Formula, Space group, System, Method, Remark, Substitution energy [eV]
V3Mo5N8, "P-3m1, no. 164", "chlorine at the nitrogen position (Cl_N) (next to 3 Mo and 3 V), substituted fraction x = 1/16", r2SCAN+D3(BJ)-ATM, -, 2.64
hexagonal Ni3In, -, "cobalt at the nickel position (CoNi), substituted fraction x = 1/18", DFT (PBEsol), -, 0.43
SrPt4P6, "C2/c, no. 15", "silicon at the phosphorus position (SiP) (site 3 of 3), substituted fraction x = 1/24", r2SCAN meta-GGA, -, 0.99
W2IrCo, "P4/mmm, no. 123", "copper at the cobalt position (CuCo), substituted fraction x = 1/8", DFT (PBEsol), -, 0.79
ordered Cu2Te0.5Se2.5, "Pmmn, no. 59", "antimony at the selenium position (SbSe) (next to 4 Cu), substituted fraction x = 1/20", r2SCAN+rVV10, -, 0.96
Ta2CrS5Se, "Cm, no. 8", "bismuth at the selenium position (BiSe), substituted fraction x = 1/4", vdW-DF-cx, doubtful: it includes the strain energy of another functional's geometry, 1.50
AgCd2InSe4, "I-42m, no. 121", "zinc at the silver position (ZnAg), substituted fraction x = 1/4", mBEEF, doubtful: it includes the strain energy of another functional's geometry, 0.14
Fe2Al3Si, "Fd-3m, no. 227", "tin at the iron position (SnFe), substituted fraction x = 1/8", optB88-vdW, doubtful: it includes the strain energy of another functional's geometry, 3.80
Ti2Mo2SeTe7, "P3m1, no. 156", "phosphorus at the tellurium position (PTe) (site 2 of 7), substituted fraction x = 1/21", PET-OMat-S (machine-learned potential), doubtful: it includes the strain energy of another functional's geometry, 0.30
MgCu2GeTe4, "I-42m, no. 121", "cadmium at the copper position (CdCu), substituted fraction x = 1/8", r2SCAN meta-GGA, -, -0.08
Ga2S2Te, "I41md, no. 109", "manganese at the gallium position (MnGa), substituted fraction x = 1/12", DFT (PBEsol), -, 1.39
AuSnAs, P3m1, "Bi substituting for Sn, 1 in 9", BEEF-vdW, doubtful: it includes the strain energy of another functional's geometry, 0.23
Cd3ZnSSe3, "Amm2, no. 38", "antimony at the zinc position (SbZn), substituted fraction x = 1/4", DFT (PBEsol), -, 2.56
Cd2ZnTe3, "P1, no. 1", "copper at the zinc position (CuZn) (site 2 of 2), substituted fraction x = 1/4", TM, doubtful: it includes the strain energy of another functional's geometry, 1.19
palmierite-type Ba3Nb2O8, R-3m, "Er substituting for Nb, 1 in 4", r2SCAN meta-GGA, doubtful: it includes the strain energy of another functional's geometry, 5.14
LaIrPdAs2, "P4/nmm, no. 129", "zirconium at the lanthanum position (ZrLa), substituted fraction x = 1/8", DFT (PBEsol), -, 2.21
Ca2AlO4, "I4/mmm, no. 139", "cadmium at the aluminum position (CdAl), substituted fraction x = 1/5", DFT (PBEsol), -, 7.62
SrReF6, R-3, "Nb substituting for Re, 1 in 4", DFT (PBEsol), -, -4.74
IrIn3, "P42/mnm, no. 136", "mercury at the indium position (HgIn) (2-fold site), substituted fraction x = 1/24", DFT (PBEsol), -, -0.06
SrThBr6, -, "I substituting for Br (next to 2 Th) in a sheet, 1 in 24", DFT (PBEsol), -, 0.57
Nb4ZnC2P, "P-6m2, no. 187", "gallium at the zinc position (GaZn), substituted fraction x = 1/4", r2SCAN meta-GGA, -, -0.73
Zr2Ir6B, "P4/mmm, no. 123", "tungsten at the zirconium position (WZr), substituted fraction x = 1/8", r2SCAN meta-GGA, -, 3.11
Pt2Si3, "P63/mmc, no. 194", "gold at the platinum position (AuPt), substituted fraction x = 1/16", AM05, doubtful: it includes the strain energy of another functional's geometry, 1.74
ordered ZnSe0.5Te0.5, "Pmm2, no. 25", "phosphorus at the selenium position (PSe) (site 2 of 2), substituted fraction x = 1/6", SCAN+rVV10, doubtful: it includes the strain energy of another functional's geometry, 1.71
Y2CuNi3Ge4, "P-4m2, no. 115", "arsenic at the germanium position (AsGe) (site 2 of 3), substituted fraction x = 1/12", PET-MAD-S 1.6 (machine-learned potential), -, -0.14
Ba2Ag4Sn3Bi, "P-4m2, no. 115", "antimony at the tin position (SbSn) (4-fold site), substituted fraction x = 1/12", r2SCAN meta-GGA, -, -0.21
SnGeSi2O8, "P-4, no. 81", "hydrogen at the oxygen position (HO) (next to 1 Si), substituted fraction x = 1/16", SevenNet-l3i5 (machine-learned potential), -, 3.61
La6AuGa, "C2/m, no. 12", "indium at the gallium position (InGa), substituted fraction x = 1/4", r2SCAN+rVV10+SOC, doubtful: it includes the strain energy of another functional's geometry, 0.27
MgCdSi2P4, "I-4, no. 82", "antimony at the cadmium position (SbCd), substituted fraction x = 1/4", WC, doubtful: it includes the strain energy of another functional's geometry, 2.34
delafossite AgAlO2, R-3m, "Cd substituting for Ag, 1 in 7", DFT (PBEsol), -, 0.20
cubic antiperovskite Sr3NBi, -, "phosphorus at the nitrogen position (PN), substituted fraction x = 1/7", WC, doubtful: it includes the strain energy of another functional's geometry, 0.72
FeRhCo2, "I-4m2, no. 119", "manganese at the rhodium position (MnRh), substituted fraction x = 1/8", SOGGA, doubtful: it includes the strain energy of another functional's geometry, 0.56